First-principles data

compound  symmetry  method  remark  mixing enthalpy (reference states: Si and Ge, both in space group Fd-3m) [meV/atom]
SiGe3  P-4m2  rSCAN  doubtful: it includes the strain energy of another functional's geometry  13.85